First-principles data

Crystal	Space group	Case	measured	Theory	Result
monoclinic CoNiAl2	No. 10	-	-	DFT-PBEsol	a-axis lattice constant 4.165 angstrom; lattice parameter b 2.695 angstrom; c 4.658 angstrom; density 5.873 g/cm^3; mean distance to the closest neighbouring atom 2.479 angstrom; cell angle beta (conventional cell) 111.9 °
hexagonal ordered W0.5Mo0.5S2	No. 187	+1.5% biaxial strain in the (0001) plane	-	r²SCAN+rVV10	orientationally averaged effective hole mass (harmonic average) 0.650 mₑ; total energy per atom referenced to zero strain 7.392 meV atom⁻¹; average in-plane stress (tensile positive) 4.269 GPa
cubic diamond (C)	-	+1% biaxial strain in the (001) plane, other dimensions held	unstrained C (diamond, Fd-3m): smallest direct gap 7.0 eV (approximate, optical spectrum threshold)	GW (G₀W₀@PBE)	computed min. direct gap 7.138 eV
monoclinic ordered Hf0.75Zr0.25N	No. 12	+2% uniaxial strain along [001]	-	DFT-PBEsol	volume per atom 11.5 Å³/atom